Simulation summary

At the rev-vdW-DF2 level, the band of the rock of CH3 bonded to Si (mixed with the antisymmetric Si-C stretch of CH3 bonded to Si; the 2nd highest in wavenumber of 3 such; 2 modes per cell) at the reacting site after the step Ge-H* + SiMe3(NMe2) → Ge-SiMe3* + HNMe2 on dimerized Ge(100) slab (2×1 reconstruction, one terminal H per dimer atom) (1.3 nm² cell) (remark: the product may have lower forms) shows an intensity-weighted mean harmonic frequency of 729 cm-1.